First-principles data

1. CuPd5Se8 in I-4m2, tetragonal, neutral Pd vacancy defect (6-fold site), 28-atom cell, from the pure elements: HSE06 (remark: doubtful: it includes the strain energy of another functional's geometry) defect formation energy 2.60 eV
2. Sc4O5 in I4/m, neutral O vacancy (5-fold site), 36-atom cell: PBEsol DOS within ~0.4 eV of E_F 0.313 states/eV per atom
3. Mn2TiS4 in C2/m, (110) surface, 9.4 Å film: optB86b-vdW DOS within ~0.2 eV of E_F 0.621 states/eV per atom, degree of spin polarisation around E_F -9.19 %, maximum local spin moment 3.159 μ_B
4. Pb8Se3Te5 in Pmm2, orthorhombic, neutral Te vacancy defect (site 3 of 3), 32-atom cell, from the pure elements: PBEsol defect formation energy 2.07 eV
5. Ge in P-3m1, trigonal, Ir substitutional, 1 in 36: PBEsol (remark: doubtful) substitution energy 0.80 eV
6. CrCu6O8 in Fm-3m, cubic, neutral H interstitial defect, 30-atom cell: PBEsol largest displacement of a host atom 0.508 Å
7. Zr4ScN in P-1, triclinic, neutral Zr vacancy defect (14-fold site), 36-atom cell, from the pure elements: r²SCAN+SOC (remark: doubtful: it includes the strain energy of another functional's geometry) defect formation energy 3.58 eV
8. double perovskite La2LiSbO6, neutral H interstitial defect, 40-atom cell: r2SCAN total magnetic moment per cell 1 μ_B, maximum local spin moment 0.166 μ_B
9. Cd2Mg2S3Te in R3m, rhombohedral: PBEsol single-crystal elastic constant C13 35.49 GPa, single-crystal elastic constant C33 85.05 GPa, single-crystal elastic constant C44 12.01 GPa, Hill-averaged Poisson ratio 0.363, polycrystalline P-wave velocity 4.282 km/s, transverse elastic wave velocity in the polycrystal 1.985 km/s
10. RuPt8 in I4/mmm, (110) surface, 17.6 Å film: r²SCAN+SOC (remark: doubtful: it includes the strain energy of another functional's geometry) surface energy γ 1.93 J m-2
11. AlHf2C MAX phase(10-10), 14.0 Å film: HSE06 (remark: doubtful: it includes the strain energy of another functional's geometry) surface energy γ 2.65 J m-2
12. SnMnSb2O8 in Cmmm, orthorhombic, neutral O vacancy defect (next to 1 Mn, 1 Sb and 1 Sn), 24-atom cell: PBEsol+DMFT (remark: not the ground state) largest screened d-shell local moment in the paramagnetic phase 4.794 μ_B, largest instantaneous d-shell magnetic moment 4.816 μ_B